Calculated properties

LaPdAuGe₂, (100) surface slab, film thickness ~9 Å, plane indexed on the ordered lattice by MS-PBEl => work function 3.94 eV
Na4Ag2PSb (space group Amm2) by HSE06 => calculated widest gap near the Fermi level 1.147 eV, calculated gap between filled and empty levels 1.147 eV
Pb₅Sn₃S₄Se₄ (space group Pmm2, no. 25), In at the Sn position (site 3 of 3), 1 out of 6 by LDA (remark: doubtful: it includes the strain energy of another functional's geometry) => substitution energy -0.05 eV
Ca2Ga2O5 (space group Ima2), Ge substituting for O (4-fold site), 1 in 20 by HSE06 => substitution energy 8.90 eV
Ti₂CoGa₃ (space group P6₃/mmc, no. 194), (101̄0) surface, 8.7 Å thick film by r²SCAN+rVV10 => surface energy 1.81 J/m2
Li₂BiSbTe₄ (space group P2/m, no. 10), neutral antisite Sb on the Bi sublattice, vs. pure elements, 32 atoms/cell by HSE06 (remark: doubtful: it includes the strain energy of another functional's geometry) => defect formation energy 0.41 eV
Cu₄ZnCdGe₂Te₈ (space group C2, no. 5) by PET-MAD-S 1.6 (machine-learned potential) => transverse speed of sound in a polycrystal 1.897 km/s, elastic Debye temperature 208.0 K
ZnInNO (space group Pca2₁, no. 29), (100) surface, 14.7 Å thick film by PBEsol => calculated smallest direct gap 0.406 eV